Simulation summary

formula, symmetry, case, theory, result
HfTaAl, #46, fixed HfTaGa cell, DFT (PBEsol), "density of states within about 0.2 eV of the Fermi level 0.494 states/eV per atom; Drude plasma energy (mean over directions) 2.997 eV; resistivity times mean free path, ρλ (mean over directions) 22.21 10⁻¹⁶ Ω m²"
Ti6ZrMoC4, R3m, -, DFT (r2SCAN), resistivity from phonons at 300 K (in the basal plane) 117.8 μΩ cm; resistivity from phonons at 300 K (along c) 117.2 μΩ cm; electron-phonon coupling constant λ 0.582; electrons' mean free path at 300 K 2.057 nm